[TASK] V_O with added S near the a-SiO2/a-InGaZnO4 interface (model 2), 1.3 angstroms inside the InGaZnO4 (amorphous) from interface 2 (remark: one site in one model; a metastable level in HSE06; the glass itself may hold the carrier; the same calculation in HSE06 missed its lab check): (+1/0) charge transition level above the VBM of amorphous InGaZnO4 = 0.01 eV
[DFT (r2SCAN)] O vacancy with added N near the amorphous Al2O3/amorphous InGaZnO4 interface, 0.7 angstroms inside the InGaZnO4 (amorphous) from interface 2 (remark: one site in one model; one charge is only metastable; the glass itself may hold the carrier; includes a wider rearrangement of the stack; an unsure charge correction; the same calculation in HSE06 missed its lab check): (+2/+1) charge transition level above the VBM of amorphous InGaZnO4 = -0.27 eV